DFT results

* SnGeTe2 (space group Pnma), holes: r²SCAN + SOC (remark: The undoped crystal's own electrons and holes change the coefficient by 10 μV/K or more up to 10¹⁸ per cm³ at 300 K, up to 10¹⁹ at 600 K and up to 10²⁰ at 900 K, and the second set's often at heavier doping and lower temperature too. Those values, of which some even have their sign reversed, hang on the gap, and on giving electrons and holes the same relaxation time. r2SCAN usually makes a gap too narrow. HSE06 gives these bands a gap of 0.47 eV) thermoelectric power at 900 K and a carrier density of 1e+18 cm⁻³ -100 uV/K, thermoelectric power at 900 K and a carrier density of 1e+19 cm⁻³ -59 uV/K, thermoelectric power at 900 K and a carrier density of 1e+20 cm⁻³ 174 uV/K, thermoelectric power at 900 K and a carrier density of 1e+21 cm⁻³ 89 uV/K
* K2SO3 (space group P-3m1), electrons: HSE06 + SOC thermoelectric power at 900 K and a carrier density of 1e+18 cm⁻³ -792 uV/K, thermoelectric power at 900 K and a carrier density of 1e+19 cm⁻³ -594 uV/K, thermoelectric power at 900 K and a carrier density of 1e+20 cm⁻³ -395 uV/K, thermoelectric power at 900 K and a carrier density of 1e+21 cm⁻³ -198 uV/K
* cubic Mg6PdO8 (space group #225), holes: HSE06 + SOC (remark: The holes are so heavy that they may hop rather than move in bands, which the calculation assumes) thermoelectric power at 900 K and a carrier density of 1e+18 cm⁻³ 960 uV/K, thermoelectric power at 900 K and a carrier density of 1e+19 cm⁻³ 762 uV/K, thermoelectric power at 900 K and a carrier density of 1e+20 cm⁻³ 563 uV/K, thermoelectric power at 900 K and a carrier density of 1e+21 cm⁻³ 367 uV/K
* orthorhombic hafnium diphosphide (space group #62), negative charge carriers (e⁻): HSE06 + SOC thermoelectric power at 900 K and a carrier density of 1e+18 cm⁻³ 1 uV/K
* TiRhAs (space group F-43m), electrons: HSE06 + SOC thermoelectric power at 900 K and a carrier density of 1e+18 cm⁻³ -861 uV/K, thermoelectric power at 900 K and a carrier density of 1e+19 cm⁻³ -665 uV/K, thermoelectric power at 900 K and a carrier density of 1e+20 cm⁻³ -468 uV/K, thermoelectric power at 900 K and a carrier density of 1e+21 cm⁻³ -283 uV/K
* hexagonal Zr2N2Se (space group #194), holes: HSE06 + SOC thermoelectric power at 900 K and a carrier density of 1e+18 cm⁻³ 617 uV/K, thermoelectric power at 900 K and a carrier density of 1e+19 cm⁻³ 429 uV/K, thermoelectric power at 900 K and a carrier density of 1e+20 cm⁻³ 241 uV/K, thermoelectric power at 900 K and a carrier density of 1e+21 cm⁻³ 100 uV/K
* orthorhombic GST124 (space group #55), holes: r²SCAN + SOC (remark: The undoped crystal's own electrons and holes change the coefficient by 10 μV/K or more up to 10¹⁸ per cm³ at 300 K, up to 10²⁰ at 600 K and up to 10²⁰ at 900 K, and the second set's often at heavier doping and lower temperature too. Those values, of which some even have their sign reversed, hang on the gap, and on giving electrons and holes the same relaxation time. r2SCAN usually makes a gap too narrow. HSE06 gives these bands a gap of 0.38 eV) thermoelectric power at 900 K and a carrier density of 1e+19 cm⁻³ 1 uV/K
* orthorhombic lanthanum ditelluride (space group #28), negative charge carriers (e⁻): r²SCAN + SOC (remark: The undoped crystal's own electrons and holes change the coefficient by 10 μV/K or more up to 10²⁰ per cm³ at 300 K, up to 10²⁰ at 600 K and up to 10²¹ at 900 K, and the second set's often at heavier doping and lower temperature too. Those values, of which some even have their sign reversed, hang on the overlap, and on giving electrons and holes the same relaxation time. r2SCAN can close a real gap. HSE06 gives these bands no gap) thermoelectric power at 900 K and a carrier density of 1e+20 cm⁻³ 48 uV/K
* NaCl3 (space group Pnma), holes: HSE06 + SOC (remark: The holes are so heavy that they may hop rather than move in bands, which the calculation assumes) thermoelectric power at 900 K and a carrier density of 1e+18 cm⁻³ 899 uV/K, thermoelectric power at 900 K and a carrier density of 1e+19 cm⁻³ 700 uV/K, thermoelectric power at 900 K and a carrier density of 1e+20 cm⁻³ 502 uV/K, thermoelectric power at 900 K and a carrier density of 1e+21 cm⁻³ 305 uV/K
* cubic Ba2PdHfO6 (space group #225), holes: HSE06 + SOC thermoelectric power at 900 K and a carrier density of 1e+18 cm⁻³ 899 uV/K, thermoelectric power at 900 K and a carrier density of 1e+19 cm⁻³ 701 uV/K, thermoelectric power at 900 K and a carrier density of 1e+20 cm⁻³ 503 uV/K, thermoelectric power at 900 K and a carrier density of 1e+21 cm⁻³ 306 uV/K
* tetragonal lanthanum oxyhydride (space group #129), holes: HSE06 + SOC thermoelectric power at 900 K and a carrier density of 1e+21 cm⁻³ 93 uV/K
* orthorhombic TaPtS5 (space group #63), holes: HSE06 + SOC thermoelectric power at 900 K and a carrier density of 1e+18 cm⁻³ 3 uV/K
* orthorhombic BaSrMgBi2 (space group #36), holes: r²SCAN + SOC (remark: The undoped crystal's own electrons and holes change the coefficient by 10 μV/K or more up to 10¹⁹ per cm³ at 600 K and up to 10¹⁹ at 900 K, and the second set's often at heavier doping and lower temperature too. Those values, of which some even have their sign reversed, hang on the gap, and on giving electrons and holes the same relaxation time. r2SCAN usually makes a gap too narrow. HSE06 gives these bands a gap of 0.32 eV) thermoelectric power at 900 K and a carrier density of 1e+18 cm⁻³ -7 uV/K
* BaGa2O4 (space group P6322), holes: HSE06 + SOC (remark: The holes are so heavy that they may hop rather than move in bands, which the calculation assumes) thermoelectric power at 900 K and a carrier density of 1e+18 cm⁻³ 921 uV/K, thermoelectric power at 900 K and a carrier density of 1e+19 cm⁻³ 723 uV/K, thermoelectric power at 900 K and a carrier density of 1e+20 cm⁻³ 524 uV/K, thermoelectric power at 900 K and a carrier density of 1e+21 cm⁻³ 326 uV/K
* 6-manganese tetraphosphide, negative charge carriers (e⁻): r²SCAN + SOC (remark: The undoped crystal's own electrons and holes change the coefficient by 10 μV/K or more up to 10¹⁸ per cm³ at 600 K and up to 10²⁰ at 900 K, and the second set's often at heavier doping and lower temperature too. Those values, of which some even have their sign reversed, hang on the gap, and on giving electrons and holes the same relaxation time. r2SCAN usually makes a gap too narrow) thermoelectric power at 900 K and a carrier density of 1e+19 cm⁻³ -158 uV/K
* tetragonal hafnium silicon selenide (space group #129), negative charge carriers (e⁻): HSE06 + SOC thermoelectric power at 900 K and a carrier density of 1e+18 cm⁻³ -2 uV/K, thermoelectric power at 900 K and a carrier density of 1e+19 cm⁻³ -2 uV/K, thermoelectric power at 900 K and a carrier density of 1e+21 cm⁻³ -4 uV/K
* tetragonal C16H24AgKN4O12 (space group #87), holes: HSE06 + SOC (remark: The holes are so heavy that they may hop rather than move in bands, which the calculation assumes) thermoelectric power at 900 K and a carrier density of 1e+18 cm⁻³ 800 uV/K, thermoelectric power at 900 K and a carrier density of 1e+19 cm⁻³ 602 uV/K, thermoelectric power at 900 K and a carrier density of 1e+20 cm⁻³ 404 uV/K, thermoelectric power at 900 K and a carrier density of 1e+21 cm⁻³ 213 uV/K
* 6H-cadmium iodide (space group #156), negative charge carriers (e⁻): r²SCAN + SOC thermoelectric power at 900 K and a carrier density of 1e+18 cm⁻³ -669 uV/K, thermoelectric power at 900 K and a carrier density of 1e+19 cm⁻³ -471 uV/K, thermoelectric power at 900 K and a carrier density of 1e+20 cm⁻³ -278 uV/K, thermoelectric power at 900 K and a carrier density of 1e+21 cm⁻³ -114 uV/K
* monoclinic palladium diphosphide (space group #15), holes: HSE06 + SOC thermoelectric power at 900 K and a carrier density of 1e+18 cm⁻³ 453 uV/K, thermoelectric power at 900 K and a carrier density of 1e+19 cm⁻³ 532 uV/K, thermoelectric power at 900 K and a carrier density of 1e+20 cm⁻³ 338 uV/K, thermoelectric power at 900 K and a carrier density of 1e+21 cm⁻³ 147 uV/K
* tetragonal Hf3Ir5B2 (space group #127), negative charge carriers (e⁻): r²SCAN + SOC (remark: The undoped crystal's own electrons and holes change the coefficient by 10 μV/K or more up to 10²¹ per cm³ at 300 K, up to 10²¹ at 600 K and up to 10²¹ at 900 K, and the second set's often at heavier doping and lower temperature too. Those values hang on the overlap, and on giving electrons and holes the same relaxation time. r2SCAN can close a real gap. HSE06 gives these bands no gap) thermoelectric power at 900 K and a carrier density of 1e+20 cm⁻³ -4 uV/K
* rhombohedral PbSnTe2 (space group #160), holes: HSE06 + SOC thermoelectric power at 900 K and a carrier density of 1e+19 cm⁻³ -3 uV/K
* hafnium indium carbide MAX phase (space group #194), holes: r²SCAN + SOC (remark: The undoped crystal's own electrons and holes change the coefficient by 10 μV/K or more up to 10²¹ per cm³ at 300 K, up to 10²¹ at 600 K and up to 10²¹ at 900 K, and the second set's often at heavier doping and lower temperature too. Those values hang on the overlap, and on giving electrons and holes the same relaxation time. r2SCAN can close a real gap) thermoelectric power at 900 K and a carrier density of 1e+20 cm⁻³ 7 uV/K
* tetragonal MgP2 (space group #96), negative charge carriers (e⁻): HSE06 + SOC thermoelectric power at 900 K and a carrier density of 1e+18 cm⁻³ -651 uV/K, thermoelectric power at 900 K and a carrier density of 1e+19 cm⁻³ -453 uV/K, thermoelectric power at 900 K and a carrier density of 1e+20 cm⁻³ -258 uV/K, thermoelectric power at 900 K and a carrier density of 1e+21 cm⁻³ -100 uV/K
* cubic CdPd3O4 (space group #223), holes: HSE06 + SOC thermoelectric power at 900 K and a carrier density of 1e+18 cm⁻³ -47 uV/K, thermoelectric power at 900 K and a carrier density of 1e+19 cm⁻³ 15 uV/K, thermoelectric power at 900 K and a carrier density of 1e+20 cm⁻³ 316 uV/K, thermoelectric power at 900 K and a carrier density of 1e+21 cm⁻³ 209 uV/K
* BiSbTe2S (space group R3m), electrons: r²SCAN + SOC (remark: The undoped crystal's own electrons and holes change the coefficient by 10 μV/K or more up to 10¹⁸ per cm³ at 300 K, up to 10¹⁹ at 600 K and up to 10¹⁹ at 900 K, and the second set's often at heavier doping and lower temperature too. Those values hang on the gap, and on giving electrons and holes the same relaxation time. r2SCAN usually makes a gap too narrow. HSE06 gives these bands a gap of 0.05 eV) thermoelectric power at 900 K and a carrier density of 1e+18 cm⁻³ -20 uV/K
* tetragonal Ga2TeSe4 (space group #87), holes: HSE06 + SOC thermoelectric power at 900 K and a carrier density of 1e+18 cm⁻³ 766 uV/K, thermoelectric power at 900 K and a carrier density of 1e+19 cm⁻³ 568 uV/K, thermoelectric power at 900 K and a carrier density of 1e+20 cm⁻³ 371 uV/K, thermoelectric power at 900 K and a carrier density of 1e+21 cm⁻³ 187 uV/K
* Tl3VSe4 (space group I-43m), electrons: HSE06 + SOC thermoelectric power at 900 K and a carrier density of 1e+18 cm⁻³ -828 uV/K, thermoelectric power at 900 K and a carrier density of 1e+19 cm⁻³ -629 uV/K, thermoelectric power at 900 K and a carrier density of 1e+20 cm⁻³ -431 uV/K, thermoelectric power at 900 K and a carrier density of 1e+21 cm⁻³ -233 uV/K
* hexagonal Pt3In2 (space group #194), holes: r²SCAN + SOC (remark: The undoped crystal's own electrons and holes change the coefficient by 10 μV/K or more up to 10²¹ per cm³ at 300 K, up to 10²¹ at 600 K and up to 10²¹ at 900 K, and the second set's often at heavier doping and lower temperature too. Those values, of which some even have their sign reversed, hang on the overlap, and on giving electrons and holes the same relaxation time) thermoelectric power at 900 K and a carrier density of 1e+20 cm⁻³ -5 uV/K
* trigonal bismuth telluride (space group #164), holes: HSE06 + SOC thermoelectric power at 900 K and a carrier density of 1e+19 cm⁻³ -11 uV/K
* tetragonal Mg2Ir5B2As (space group #127), holes: r²SCAN + SOC (remark: The undoped crystal's own electrons and holes change the coefficient by 10 μV/K or more up to 10²¹ per cm³ at 300 K, up to 10²¹ at 600 K and up to 10²¹ at 900 K, and the second set's often at heavier doping and lower temperature too. Those values, of which some even have their sign reversed, hang on the overlap, and on giving electrons and holes the same relaxation time. r2SCAN can close a real gap) thermoelectric power at 900 K and a carrier density of 1e+18 cm⁻³ -5 uV/K, thermoelectric power at 900 K and a carrier density of 1e+19 cm⁻³ -5 uV/K, thermoelectric power at 900 K and a carrier density of 1e+20 cm⁻³ -5 uV/K, thermoelectric power at 900 K and a carrier density of 1e+21 cm⁻³ -7 uV/K
* orthorhombic CaRhIn4 (space group #51), negative charge carriers (e⁻): HSE06 + SOC thermoelectric power at 900 K and a carrier density of 1e+18 cm⁻³ 4 uV/K, thermoelectric power at 900 K and a carrier density of 1e+19 cm⁻³ 4 uV/K, thermoelectric power at 900 K and a carrier density of 1e+20 cm⁻³ 4 uV/K, thermoelectric power at 900 K and a carrier density of 1e+21 cm⁻³ 4 uV/K
* Hf2Ru3Sb2 (space group R3m), electrons: HSE06 + SOC thermoelectric power at 900 K and a carrier density of 1e+18 cm⁻³ 233 uV/K, thermoelectric power at 900 K and a carrier density of 1e+19 cm⁻³ -627 uV/K, thermoelectric power at 900 K and a carrier density of 1e+20 cm⁻³ -490 uV/K, thermoelectric power at 900 K and a carrier density of 1e+21 cm⁻³ -293 uV/K